First-principles data

| compound | case | method | magnetic moment from the spin density inside the Cl's atomic spheres at a simulation time of 10.2 fs [Bohr magnetons] | magnetic moment from the spin density inside the Cl's atomic spheres at a simulation time of 22.09 fs [Bohr magnetons] | magnetic moment from the spin density inside the Cl's atomic spheres at a simulation time of 35.26 fs [Bohr magnetons] | magnetic moment from the spin density inside the Cl's atomic spheres at a simulation time of 57.26 fs [Bohr magnetons] | magnetic moment from the spin density inside the Cl's atomic spheres at a simulation time of 118.86 fs [Bohr magnetons] | magnetic moment from the spin density inside the Cl's atomic spheres at a simulation time of 190.52 fs [Bohr magnetons] |
|---|---|---|---|---|---|---|---|---|
| slab of Si(100)-(2×1) with each dimer atom capped by one H and HCl subsequently added at an areal density of 2.5 nm⁻² | recoil ejection of Cl from the surface, outermost Cl atom with 1 Cl-Si bond to the surface, 4.792 eV recoil along the outward surface normal, 1.18 nm² cell, 0 K, single trajectory | r²SCAN molecular dynamics | 0.00 | 0.00 | 0.00 | 0.00 | 0.05 | 0.08 |